First-principles data

compound	space group	system	theory	remark	base-10 logarithm of the mass-action constant for pair formation at 100 °C (dilute solution, concentrations per host atom)	base-10 logarithm of the mass-action constant for pair formation at 400 °C (dilute solution, concentrations per host atom)
Mo	Im-3m	Cl-H pair (Cl on Mo's site and interstitial H), 108-site supercell	r²SCAN	not checked against measurements; only an order of magnitude, with no vibrational entropy	8.8	4.8